Computed values

crystal	case	theory	remark	result
reaction chd* → cyclo[CH2CHCHCHCHCH]* + H* on Ru(0001) precovered with 1.3 dmbd per nm²	1.59 nm² cell, chd: 1,3-cyclohexadiene, dmbd: 2,3-dimethylbutadiene	harmonic transition-state theory on r²SCAN+rVV10//rev-vdW-DF2	the same calculation in rev-vdW-DF2 missed its lab check on clean surfaces' barriers; any barrier to entering the layer is left out; may be too fast, as any rise to the separated fragments isn't counted	log10 of the reaction probability per collision from the gas (300 °C, if the layer doesn't block it) 0.0
reaction Rh(C2H4)2(Cp)* → Rh(C2H4)2* + (Cp)* on Rh(211) precovered with 7.9 O per nm²	surface cell area 1.78 nm²	harmonic transition-state theory on r²SCAN+rVV10//rev-vdW-DF2	the same calculation in rev-vdW-DF2 missed its lab check on clean surfaces' barriers; the layer rearranges into a higher form than its reference, and a lower one may exist; only an estimate, as no saddle converged; the slab's lower magnetic state isn't used; may be too fast, as any rise to the separated fragments isn't counted	log10 of the reaction probability per collision from the gas (300 °C, if the layer doesn't block it) 0.0
the reaction SiH3CH3* → SiH2CH3* + H* on Ni/Si-terminated NiSi(111) precovered with 1.9 dmap per nm²	1.54 nm² cell, dmap: 1-dimethylamino-2-propoxide	harmonic transition-state theory on optB88-vdW//rev-vdW-DF2	the same calculation in rev-vdW-DF2 missed its lab check on clean surfaces' barriers; the layer has a lower arrangement that the search missed; the saddle has no imaginary mode on a rigid slab; the barrier may be too low, as DFT didn't follow the whole path; any barrier to entering the layer is left out	log10 of the reaction probability per collision from the gas (300 °C, if the layer doesn't block it) -1.0
loss of one H atom from adsorbed BH$_{3}$ to the Mo(321) surface, leaving BH$_{2}$* and H*, at a chlorine precoverage of 7.2 atoms per nm²	surface cell area 1.11 nm²	harmonic transition-state theory on r²SCAN+rVV10//rev-vdW-DF2	the same calculation in rev-vdW-DF2 missed its lab check on clean surfaces' barriers; the layer rearranges into a higher form than its reference, and a lower one may exist; any barrier to entering the layer is left out	log10 of the reaction probability per collision from the gas (300 °C, if the layer doesn't block it) 0.0
dissociation of adsorbed Al(CH$_{3}$CH(CH$_{2}$)CH$_{3}$)3 into Al(CH$_{3}$CH(CH$_{2}$)CH$_{3}$)2* plus CH$_{3}$CH(CH$_{2}$)CH$_{3}$* on mixed Al/Ni-terminated NiAl(110) preloaded with 1.8 PF$_{3}$ per square nanometre	surface cell area 1.64 nm²	harmonic transition-state theory on r²SCAN+rVV10//rev-vdW-DF2	the same calculation in rev-vdW-DF2 missed its lab check on clean surfaces' barriers; the saddle has no imaginary mode on a rigid slab; may be too fast, as any rise to the separated fragments isn't counted	log10 of the reaction probability per collision from the gas (300 °C, if the layer doesn't block it) 0.0
reaction Ir(hfac)(CO)2* → Ir(CO)2* + hfac* on Ir(211) precovered with 5.5 CH3 per nm²	1.82 nm² cell, hfac: hexafluoroacetylacetonate	harmonic transition-state theory on RPBE//rev-vdW-DF2	may be too fast, as any rise to the separated fragments isn't counted	log10 of the reaction probability per collision from the gas (300 °C, if the layer doesn't block it) -16.6
reaction Ru(Me-amd)2(CO)2* → Ru(CH3NC(CH3)NCH2)(Me-amd)(CO)2* + H* on Al-terminated RuAl(100) precovered with 1.9 CH3CH(CH2)CH3 per nm²	1.61 nm² cell, Me-amd: N,N'-dimethylacetamidinate	harmonic transition-state theory on rev-vdW-DF2	this method missed its lab check on clean surfaces' barriers; any barrier to entering the layer is left out; may be too fast, as any rise to the separated fragments isn't counted	log10 of the reaction probability per collision from the gas (300 °C, if the layer doesn't block it) 0.0
reaction Pt(MeCp)(CH3)3* → Pt(cyclo[C(CH2)CHCHCHCH])(CH3)3* + H* on Pt(111)	-	harmonic transition-state theory on RPBE//rev-vdW-DF2	-	log10 of the reaction probability per collision from the gas (300 °C) -15.4
reaction CoCp(CO)2* → Co(CO)2* + (Cp)* on Si-terminated CoSi2(111) precovered with 8.1 Cl per nm²	surface cell area 1.49 nm²	harmonic transition-state theory on RPBE//rev-vdW-DF2	the surface itself rearranges; a lower path may have been missed; only an estimate, as no saddle converged; may be too fast, as any rise to the separated fragments isn't counted; DFT didn't follow the whole path	log10 of the reaction probability per collision from the gas (300 °C, if the layer doesn't block it) -25.6
the reaction MoO2Cl2* → MoOCl2* + O* on Si-terminated tetragonal MoSi2(112) precovered with 5.6 I per nm²	1.24 nm² cell	harmonic transition-state theory on RPBE//rev-vdW-DF2	the surface itself rearranges; the layer rearranges into a higher form than its reference, and a lower one may exist; the search may have missed a lower arrangement of the layer; may be too fast, as any rise to the separated fragments isn't counted	log10 of the reaction probability per collision from the gas (300 °C, if the layer doesn't block it) -20.5
surface step SiH$_{3}$N(CH$_{3}$)$_{2}$* → N(CH$_{3}$)$_{2}$* + SiH$_{3}$* on Si-terminated C54-TiSi$_{2}$(111) with a preadsorbed Cl coverage of 10.3 nm⁻²	surface cell area 1.36 nm²	harmonic transition-state theory on r²SCAN+rVV10//rev-vdW-DF2	the same calculation in rev-vdW-DF2 missed its lab check on clean surfaces' barriers; the layer has a lower arrangement that the search missed; the barrier may be too high, as the path starts above the reactants' lowest state; the surface itself rearranges; counts from the reactant's rearranged layer; the top may be too high, as its layer is in a higher form than the reactant's; may include a further rebuilding of the surface; DFT didn't follow the whole path; may be too fast, as any rise to the separated fragments isn't counted	log10 of the reaction probability per collision from the gas (300 °C, if the layer doesn't block it) -28.3
reaction AlH3(N(CH3)3)* → AlH3* + N(CH3)3* on Al-terminated γ-TiAl(110) precovered with 6.6 I per nm²	surface cell area 1.37 nm²	harmonic transition-state theory on rev-vdW-DF2	this method missed its lab check on clean surfaces' barriers; the surface itself rearranges; the layer rearranges into a higher form than its reference, and a lower one may exist; may include a further rebuilding of the surface; any barrier to entering the layer is left out; no saddle, and the path may rise further; may be too fast, as any rise to the separated fragments isn't counted	log10 of the reaction probability per collision from the gas (300 °C, if the layer doesn't block it) -5.2
SiH$_{3}$CH$_{3}$* → SiH$_{2}$CH$_{3}$* + H* on Si-terminated PtSi(011) (b < a < c) with 17.7 Pt nm⁻² preadsorbed	surface cell area 1.58 nm²	harmonic transition-state theory on rev-vdW-DF2	this method missed its lab check on clean surfaces' barriers; no saddle was found on the path	log10 of the reaction probability per collision from the gas (300 °C) 0.0
the reaction WOCl4* → WOCl3* + Cl* on Si-terminated tetragonal WSi2(112) precovered with 7.2 H per nm²	1.24 nm² cell	harmonic transition-state theory on RPBE//rev-vdW-DF2	the layer rearranges into a higher form than its reference, and a lower one may exist; any barrier to entering the layer is left out; DFT didn't follow the whole path; may be too fast, as any rise to the separated fragments isn't counted	log10 of the reaction probability per collision from the gas (300 °C, if the layer doesn't block it) -10.4
reaction TaBr$_{5}$* → TaBr$_{4}$* + Br* on Si-terminated TaSi$_{2}$(10$\bar{1}$2) precovered with 3.9 N(CH$_{3}$)$_{2}$ per nm²	surface cell area 1.53 nm²	harmonic transition-state theory on r²SCAN+rVV10//rev-vdW-DF2	the same calculation in rev-vdW-DF2 missed its lab check on clean surfaces' barriers; the surface itself rearranges; may be too fast, as any rise to the separated fragments isn't counted	log10 of the reaction probability per collision from the gas (300 °C, if the layer doesn't block it) -1.5
SiH$_{3}$N(CH$_{3}$)$_{2}$* → N(CH$_{3}$)$_{2}$* + SiH$_{3}$* on F-precovered, Si-terminated NbSi$_{2}$(10$\bar{1}$2) (16.3 F/nm²)	surface cell area 1.53 nm²	harmonic transition-state theory on rev-vdW-DF2	this method missed its lab check on clean surfaces' barriers; the layer has a lower arrangement that the search missed; a structure isn't fully relaxed; the surface itself rearranges; the layer rearranges into a higher form than its reference, and a lower one may exist; may include a further rebuilding of the surface; the barrier may be too low, as DFT didn't follow the whole path; may be too fast, as any rise to the separated fragments isn't counted	log10 of the reaction probability per collision from the gas (300 °C, if the layer doesn't block it) -20.0